{"formula": "clean ruthenium (0001) surface", "case": "reaction Hf(NMe2)4 → Hf(NMe2)3* + NMe2* (Hf(NMe2)4 = tetrakis(dimethylamido)hafnium) at a full inhibitor layer of bis(dimethylamino)dimethylsilane (bound by SiMe2(NMe2)2 → SiC6H17N2* + ½ H2; 1.9 per nm²), 1.57 nm² cell, gas at 10 Pa", "xc": "transition-state theory on rev-vdW-DF2//r2SCAN+rVV10", "remark": "not checked against measurements; from a constrained structure, not a true saddle; the inhibitors move aside, over an unknown barrier; with estimated vibrations", "common logarithm of the forward reaction rate coefficient (per second, from the adsorbed state) at 250 °C": -15.7}
{"formula": "amorphous phase of InGaZnO4 (3 K/ps quench)", "case": "H atom (neighbours Ga at 1.58 Å (which has 3 O), Zn at 2.04 Å (3 O); nearest O at 2.35 and 2.63 Å) at interstitial H (charge -1; as H on metal; nearest metals Ga at 1.6 Å, Zn at 2.0 Å, Ga at 2.7 Å, Ga at 2.8 Å and Zn at 3.0 Å)", "xc": "r2SCAN", "remark": "such values missed their lab check, which had only other elements; a learned potential made the glass; usually not the lowest form at this charge", "nuclear quadrupole coupling constant C_Q of ²H [MHz]": 0.079, "asymmetry parameter η of the electric field gradient tensor": 0.08}
{"formula": "cyclic CH2CH2CH2CH2CHCH adsorbed on the Cu(111) surface", "xc": "detailed balance with unit sticking on optB88-vdW//rev-vdW-DF2", "remark": "the same calculation in rev-vdW-DF2 missed its lab check on binding energies", "log10 of the rate constant for desorption in s⁻¹ at 200 °C": 8.9, "log10 of the rate constant for desorption in s⁻¹ at 300 °C": 10.1, "log10 of the rate constant for desorption in s⁻¹ at 400 °C": 10.9}
{"formula": "baddeleyite-type HfO2", "case": "Ta interstitial (Ta(i))", "xc": "HSE06", "remark": "a lower state may be missing; spin-orbit coupling matters here, and is left out; less sure for a partly filled d or f shell; the host's gap may be too narrow; this method missed its lab check", "(4+/3+) charge transition level above the VBM [eV]": 3.05, "(4+/3+) charge transition level below the CBM [eV]": 2.63, "(3+/2+) charge transition level above the VBM [eV]": 3.35, "(3+/2+) charge transition level below the CBM [eV]": 2.34, "(2+/+) charge transition level above the VBM [eV]": 4.11, "(2+/+) charge transition level below the CBM [eV]": 1.58}
{"formula": "adsorbate-free Mo(110)", "case": "surface Mo atom (bonded to 10 Mo, and to Cl and Al of the adsorbate; 0.1 Å above the adsorbate-free surface's top heavy atom; one of 2 alike) beside reacted AlCl3 (split into AlCl (on Mo) and 2 × Cl (on Mo)), coverage 0.89 per nm²", "xc": "PBEsol ΔSCF on r2SCAN+rVV10 geometries", "remark": "its lab check passed, but had no case like this; other products may be lower", "BE(Mo 3d5/2) relative to the Fermi edge with single-line experimental calibration [eV]": 227.68, "Mo 3d5/2 relative binding energy (substrate line set to zero) [eV]": -0.22}
{"formula": "gas-phase ion-pair formation e⁻ + RhCp(NCMe) → RhCp⁻ + MeCN⁺ + e⁻", "case": "NCMe: acetonitrile", "xc": "ωB97M-V//ωB97X-D3(BJ)", "remark": "not checked against measurements", "thermochemical threshold at 0 K [eV]": 12.34}
{"formula": "the gas-phase dissociative electron attachment e⁻ + Si(NHtBu) → Si⁻ + NHtBu", "xc": "ωB97M-V//ωB97X-D3(BJ)", "remark": "not checked against measurements", "thermochemical threshold at 0 K [eV]": 2.93}
{"formula": "corundum (Al2O3)", "case": "Al self-interstitial (Al(i)), charge -2, spin 1/2, about C3 symmetry, nucleus: O with 3 Al at 1.75 to 1.80 Å, 2.96 Å from the atom with the most spin, mean of 3 alike", "xc": "HSE06", "remark": "the state is in doubt", "isotropic hyperfine parameter a for ¹⁷O [MHz]": -40.9, "¹⁷O axial hyperfine parameter b with A∥ = a + 2b [MHz]": -7.06, "atomic spin population (Voronoi partitioning) [electrons]": 0.049, "s-projected spin magnetization within the atom's PAW sphere [electrons]": 0.005, "PAW-sphere p spin population of the atom [electrons]": 0.030}
{"formula": "NH2 on Si(110) terminated by one H atom per surface Si atom", "case": "coverage 0.80 per nm², intact", "xc": "ωB97M-V//r2SCAN+rVV10", "remark": "not checked against measurements; at best metastable, as a reacted form is lower in r2SCAN+rVV10; a bond of the surface opens", "binding energy to the surface (negative if bound) [eV]": -1.41}
{"formula": "gaseous Y(OH)2", "case": "name: dihydroxoyttrium", "xc": "B2GP-PLYP-D3(BJ)//ωB97X-D3(BJ)", "remark": "not checked against measurements", "ionisation energy (vertical) [eV]": 5.74, "adiabatic ionisation energy [eV]": 5.69, "EA_vert [eV]": 0.67, "EA_ad [eV]": 0.73, "vertical detachment energy of the anion [eV]": 0.73}
{"formula": "3C-SiC", "sg": "F-43m", "case": "Rh on C's site, in the growth that favours it most, with chemical potentials relative to the elements of -1.1 eV for Rh and 0 eV for C", "xc": "r2SCAN with HSE06 band edges", "remark": "not converged with the cell's size; not checked against measurements", "defect formation energy at the valence band maximum (q = +1) [eV]": 3.00, "defect formation energy at the valence band maximum (q = -1) [eV]": 7.79, "defect formation enthalpy with the Fermi energy at midgap [eV]": 4.12}
{"formula": "rutile TiO2 with 1 La for Ti and 1 P for Ti in 8 formula units", "case": "lowest arrangement found, stress-free, space group P1, the ideal rutile cell's axes a ≤ b", "xc": "PBEsol", "remark": "not checked against measurements; the rutile cell is partly reconstructed", "lattice constant a [Å]": 4.736, "lattice parameter b [Å]": 5.450, "c [Å]": 2.881, "volume per f.u. [Å³]": 36.35, "maximum deviation of the cell angles from 90° [degrees]": 11.6}